Simulation summary

When cubic PdCs2H6 [No. 225] is calculated with DFT (r2SCAN), the reaction energy for H2 evolution is 0.13 eV per molecule and the first-step weight loss due to H2 release is 0.53 %.
When rhombohedral MgLiH3 [No. 161] is calculated with DFT (r2SCAN) (remark: the crystal is unstable), the reaction energy for H2 evolution is 0.75 eV per molecule.
When orthorhombic MgCsH3 [No. 59] is calculated with DFT (r2SCAN), the reaction energy for H2 evolution is 0.87 eV per molecule and the first-step weight loss due to H2 release is 0.31 %.
When tetragonal PtSr2H6 [No. 139] is calculated with DFT (r2SCAN) (remark: the crystal is unstable), the reaction energy for H2 evolution is 0.38 eV per molecule.
When trigonal RuLiK2H6 [No. 164] is calculated with DFT (r2SCAN) (remark: the crystal is unstable), the reaction energy for H2 evolution is 0.38 eV per molecule.
We ran DFT (r2SCAN) on rhombohedral PtBaH6 [No. 166] and found that its reaction energy for H2 evolution is 0.47 eV per molecule and its first-step weight loss due to H2 release is 0.60 %.
When cubic RuYLiH6 [No. 216] is calculated with DFT (r2SCAN), the reaction energy for H2 evolution is 1.48 eV per molecule and the first-step weight loss due to H2 release is 1.61 %.
We ran DFT (r2SCAN) on Rb2LiRuH6 [P-3m1] (remark: the crystal is unstable) and found that its reaction energy for H2 evolution is 0.46 eV per molecule.
When monoclinic BeLiH3 [No. 5] is calculated with DFT (r2SCAN) (remark: the crystal is unstable), the reaction energy for H2 evolution is 0.15 eV per molecule.
We ran DFT (r2SCAN) on trigonal Ni2Ca3H9 [No. 164] (remark: the crystal is unstable) and found that its reaction energy for H2 evolution is 0.49 eV per molecule.
We ran r2SCAN+rVV10 on rhombohedral Na3B2H8 [No. 166] (remark: the crystal is unstable) and found that its reaction energy for H2 evolution is 0.66 eV per molecule.
When Li4RuH5 [I4/m] is calculated with DFT (r2SCAN) (remark: the crystal is unstable), the reaction energy for H2 evolution is 1.28 eV per molecule.
When orthorhombic RhMg2H4 [No. 71] is calculated with DFT (r2SCAN) (remark: the crystal is unstable), the reaction energy for H2 evolution is 0.44 eV per molecule.
We ran DFT (r2SCAN) on orthorhombic PtBa2H6 [No. 64] and found that its reaction energy for H2 evolution is 1.16 eV per molecule and its first-step weight loss due to H2 release is 0.42 %.
When orthorhombic dimagnesium nickel tetrahydride (Mg2NiH4) [No. 44] is calculated with DFT (r2SCAN) (remark: the crystal is unstable), the reaction energy for H2 evolution is 0.72 eV per molecule.